{"formula": "Al2 Ga1 Mn1 Ti4", "sg": "Pmmm, orthorhombic", "case": "(100) surface", "xc": "DFT-r2SCAN", "surface energy γ [J/m2]": 1.95}
{"formula": "Co1 O6 Sn1 W1", "sg": "P2/c, monoclinic", "xc": "r²SCAN+U+rVV10", "mass per unit volume [g/cc]": 7.53, "decomposition energy (negative if stable) [meV atom⁻¹]": 13}
{"formula": "Hf1 Nb6 Se16 Ti2 W1", "sg": "P-6m2, hexagonal", "xc": "r²SCAN+rVV10", "cell volume per atom [A^3/atom]": 20.8}
{"formula": "Ca5 Fe6 O14", "sg": "R-3, rhombohedral", "xc": "DFT-r2SCAN", "G [GPa]": 36, "E [GPa]": 95}
{"formula": "Bi1 Na1 O6 Re1 Ti1", "sg": "R3, rhombohedral", "xc": "DFT-HSE06", "theoretical band-gap energy [eV]": 1.70}
{"formula": "Ga1 In1 Ni2 O5", "sg": "P-1, triclinic", "xc": "r²SCAN+U", "remark": "the magnetic order is undecided", "max. atomic moment [μB]": 1.70, "magnetic polarization J [T]": 0.24, "ferromagnetic stabilization energy relative to the lowest competing magnetic order [meV per magnetic atom]": -37}
{"formula": "Fe2 Ga6 La1", "sg": "P4/mmm, tetragonal", "xc": "DFT-r2SCAN", "magnetization M [μB/atom]": 0.00}
{"formula": "N3 Ta5", "sg": "P21, monoclinic", "xc": "DFT-r2SCAN", "magnetization M [μB/atom]": 0.00}
{"formula": "Cd5 F2 H7 Mn1 O11", "sg": "P3m1, trigonal", "xc": "r²SCAN+rVV10", "theoretical band-gap energy [eV]": 1.77}
{"formula": "C11 F6 K1 N1 Si1", "sg": "Pm, monoclinic", "case": "(010) surface, another termination", "xc": "r²SCAN+rVV10", "remark": "may be polar", "surface energy γ [J/m2]": 0.63}
{"formula": "Nb2 O3", "sg": "C2/c, monoclinic", "xc": "DFT-r2SCAN", "mass per unit volume [g/cc]": 6.70, "decomposition energy (negative if stable) [meV atom⁻¹]": 155, "cohesive energy [eV/atom]": 6.71, "N(E_F) [per eV per atom]": 0.07}
{"formula": "Fe2 Li1 O4 Rb1", "sg": "I4/mmm, tetragonal", "xc": "r²SCAN+U", "cell volume per atom [A^3/atom]": 14.8}
{"formula": "Ag1 Cu3 O2 P1", "sg": "P1, triclinic", "xc": "r²SCAN+rVV10", "mass per unit volume [g/cc]": 6.74, "decomposition energy (negative if stable) [meV atom⁻¹]": 112, "cohesive energy [eV/atom]": 4.31, "N(E_F) [per eV per atom]": 0.18}
{"formula": "Sc2Ge2NF13", "sg": "P-1", "xc": "r²SCAN+rVV10", "mass per unit volume [g/cc]": 3.55, "decomposition energy (negative if stable) [meV atom⁻¹]": 110, "cohesive energy [eV/atom]": 4.94}
{"formula": "Hf1 O5 V2", "sg": "P21/c, monoclinic", "xc": "r²SCAN+U", "E_f [eV/atom]": -2.99}
{"formula": "Ba1 Bi1 F7 Sn1", "sg": "P21/c, monoclinic", "xc": "DFT-r2SCAN", "cell volume per atom [A^3/atom]": 16.7}